Calculated properties

compound, space group, case, method, result
AlTa2, I4/mcm, "(101) face, 17.8 Å thick layer", GGA-PBEsol, average DOS within approximately ±0.2 eV of the Fermi level 0.691 states/eV per atom
AgTe8V4, F-43m, "(001) face, 16.3 Å thick layer", HSE, average DOS within approximately ±0.2 eV of the Fermi level 0.219 states/eV per atom; near-EF spin polarization -55.95 %; largest on-site spin moment 2.085 Bohr magnetons
Ag4Cu, C2/c, "(001) face, 9.2 Å thick layer", vdW-DF, average DOS within approximately ±0.2 eV of the Fermi level 0.302 states/eV per atom
Y2Sb, P4/nmm, "(101) surface, 11.7 Å film", HSE, average DOS within approximately ±0.2 eV of the Fermi level 0.884 states/eV per atom